Simulation summary

| Compound | System | Method | TS distance between the C and H atoms that become bonded [Å] | Transition-state interatomic distance of the Zn–C bond broken in the reaction [Å] | Transition-state interatomic distance of the N–H bond broken in the reaction [Å] | Lower limit of the transition-state imaginary frequency [cm-1] |
|---|---|---|---|---|---|---|
| H-terminated GaN(0001)-(2×2) with N adatoms | reaction Zn(C2H5)2(g) + H* → ZnC2H5* + C2H6(g) (exchange with a surface group; the molecule's C atom bonds to the surface group's H atom, and the rest of the molecule stays on the surface) at a surface N adatom, 1.05 nm² slab cell | r2SCAN+rVV10 | 1.46 | 2.21 | 1.35 | 1500 |